Simulation summary

[r2SCAN+D3(BJ)-ATM+SOC] Bi1 Ca1 [P4/mmm, no. 123], C_{i} (q = 0) center, cell size N_atoms = 32 (remark: doubtful): density of states within about 0.4 eV of the Fermi level = 0.391 states/eV per atom
[HSEsol] La1 Sc2 Zn1 [P4/mmm, no. 123], Lu_{Sc} center, 1 in every 16 substituted: density of states within about 0.4 eV of the Fermi level = 0.825 states/eV per atom
[r2SCAN] TiNiSi [P-62m], (10-10) surface, 5.2 Å film: mean distance to the nearest neighbour = 2.401 Å, distance between the film's outermost nuclei = 4.250 Å, shortest distance between two atoms = 2.331 Å
[r2SCAN+D3(BJ)-ATM+SOC] Cu1 Mg1 Sb1 [Pnma, no. 62], Bi_{Sb} center, 1 in every 16 substituted: density of states within about 0.4 eV of the Fermi level = 0.115 states/eV per atom
[r2SCAN] Cr1 I1 Se1 [P2_1/m, no. 11], free-standing 2D crystal, 2-layer stack: electron affinity = 4.55 eV
[PBEsol] LaB8 [P6/mmm]: volume = 15.1 Å³ per atom
[MS-PBEl] Br1 Nb2 Pt2 S7 [Cm, no. 8], two solute atoms near each other (remark: doubtful: the average over energy may be far from the value at the Fermi level itself, and can even change the other way): density of states within about 0.4 eV of the Fermi level = 0.371 states/eV per atom
[HSE06] As1 B5 P2 Sb2 [P1, no. 1]: volume = 14.2 Å³ per atom
[PBEsol] C1 Cl2 Eu2 N2(010) slab [C2/m, no. 12], 10.3 Å thick layer: net moment = 2.00 μB per atom
[PBEsol] Cr1 Ir1 Mn1 Si1(110) slab [F-43m, no. 216], 4.1 Å thick layer: net moment = 1.93 μB per atom
[r2SCAN] Fe2Zr3Si4 [C2/m], (010) surface, 5.8 Å film: calculated band gap = 0.00 eV
[HSE06] H2 Mn1 O5 P1 [P-1, no. 2]: net spin moment of the cell = 16 μB, largest spin moment on one atom = 3.476 μB
[r2SCAN] ZrTa2 [P63/mmc], W substituting for Ta (6-fold site), 1 in 24: substitution energy = -0.35 eV
[r2SCAN+SOC] Ag1 F8 La2 [C2/m, no. 12]: density of states within about 0.4 eV of the Fermi level = 0.248 states/eV per atom
[r2SCAN+D3(BJ)+SOC] Mo1 Ta1 W4 [P-3m1, no. 164], Ta_{W} (q = 0) center (next to 3 Mo and 5 W), cell size N_atoms = 36: density of states within about 0.4 eV of the Fermi level = 0.392 states/eV per atom
[r2SCAN] S2 Se6 Sn3 Ta1 [P3m1, no. 156], Se_{Sn} (q = 0) center (site 3 of 3), cell size N_atoms = 48: density of states within about 0.4 eV of the Fermi level = 0.201 states/eV per atom